First-principles data

When Cs2 N4 Ni1 O12 (P-1) is calculated with r²SCAN+U, the theoretical smallest direct band-gap energy Eg,dir is 3.53 eV. We ran r²SCAN+U on Ca1 Cr1 O3 (Pnma) and found that its theoretical smallest direct band-gap energy Eg,dir is 0.81 eV.